Calculated properties

compound	symmetry	method	average DOS within approximately ±0.2 eV of the Fermi level [states/eV per atom]	near-E$_F$ spin polarization [%]	maximum site-projected spin moment [Bohr magnetons]
tetragonal MnCo$_4$Al$_5$	P4/mmm, #123	PBEsol	0.470	-17.74	1.922
hexagonal Gd$_3$Pt$_2$AuIn$_3$	P-62m, #189	HSE06	0.421	-19.57	7.121